We ran HSE06 on La2PSe [C2/c] and found that its electronic density of states near the Fermi level (within about 0.4 eV) is 0.321 states/eV per atom.
We ran PBEsol on the neutral Cu vacancy in Ba2 Cu1 Pt1 Sb2 [P$\bar{6}$m2, #187] (24 atoms per supercell) and found that its electronic density of states near the Fermi level (within about 0.4 eV) is 0.481 states/eV per atom.
We ran r2SCAN on a Cd dopant on an Ag site (site 3 of 4) in Ag4 Ga1 Zn8 [Pmm2, #25] (Cd doping level: 12.5%) and found that its electronic density of states near the Fermi level (within about 0.4 eV) is 0.257 states/eV per atom.
We ran r²SCAN+SOC on a Zr dopant on a Ti site (next to 8 Ti) in Au1 Nb2 Ti5 [I4/mmm, #139] (1-in-20 replacement) and found that its electronic density of states near the Fermi level (within about 0.4 eV) is 1.398 states/eV per atom.
We ran r²SCAN+SOC on an Y dopant on a La site in In3 Ir1 La3 Sn2 [P$\bar{6}$2m, #189] (Y doping level: 11.1%) and found that its electronic density of states near the Fermi level (within about 0.4 eV) is 0.357 states/eV per atom.
When a neutral Ti-on-Sb antisite in Ti5TaSb2 [P-4m2] (32-atom cell) is calculated with r2SCAN, the electronic density of states near the Fermi level (within about 0.4 eV) is 1.262 states/eV per atom.
We ran PBEsol on a Sn dopant on a Ni site in Co1 La2 Ni1 O6 [R$\bar{3}$, #148] (1-in-4 replacement) (remark: doubtful: the moment doesn't fit the electron count, so bands are partly filled on this k-mesh) and found that its electronic density of states near the Fermi level (within about 0.4 eV) is 0.477 states/eV per atom, its spin polarization ratio near the Fermi energy is -45.20 %, its net spin magnetic moment per cell is 7.109 Bohr magnetons and its maximum local spin moment is 1.151 Bohr magnetons.
We ran r2SCAN on a neutral Rh antisite on the Co site in Co3 Rh1 [P6$_3$/mmc, #194] (24 atoms per supercell) and found that its electronic density of states near the Fermi level (within about 0.4 eV) is 0.817 states/eV per atom, its spin polarization ratio near the Fermi energy is -58.02 %, its net spin magnetic moment per cell is 37.68 Bohr magnetons and its maximum local spin moment is 2.022 Bohr magnetons.
When Hf substituting for Ta in TaWN2 [Cmc21] (1 in 8) is calculated with r²SCAN+rVV10+SOC, the electronic density of states near the Fermi level (within about 0.4 eV) is 0.364 states/eV per atom.
We ran r2SCAN on neutral H at an interstitial site in C3 Hf4 Sb1 [P6$_3$/mmc, #194] (48 atoms per supercell) (remark: doubtful) and found that its electronic density of states near the Fermi level (within about 0.4 eV) is 0.313 states/eV per atom.
We ran HISS on an Au dopant on a Cu site (site 2 of 3) in Ag1 Cu5 [Cmmm, #65] (1-in-30 replacement) and found that its electronic density of states near the Fermi level (within about 0.4 eV) is 0.219 states/eV per atom.
We ran r²SCAN+SOC on As3 S1 Sc8 Te4 [R$\bar{3}$m, #166] and found that its electronic density of states near the Fermi level (within about 0.4 eV) is 0.472 states/eV per atom.
When a neutral Ga antisite on the Zr site in Ga1 Nb1 Zr1 [P4/nmm, #129] (24 atoms per supercell) is calculated with r2SCAN, the electronic density of states near the Fermi level (within about 0.4 eV) is 0.685 states/eV per atom.
When the neutral Mg vacancy in Ca1 Ge2 Mg1 Rh2 [C2/m, #12] (24 atoms per supercell) is calculated with LDA, the electronic density of states near the Fermi level (within about 0.4 eV) is 0.476 states/eV per atom.
When Co3 Pd1 [P$\bar{6}$m2, #187] is calculated with HSE06, the electronic density of states near the Fermi level (within about 0.4 eV) is 0.392 states/eV per atom, the spin polarization ratio near the Fermi energy is -40.68 % and the maximum local spin moment is 2.043 Bohr magnetons.
When the neutral Ge vacancy in ordered Si$_{0.5}$Ge$_{0.25}$Sn$_{0.25}$ [Imm2, #44] (32 atoms per supercell) is calculated with PBEsol, the electronic density of states near the Fermi level (within about 0.4 eV) is 0.209 states/eV per atom.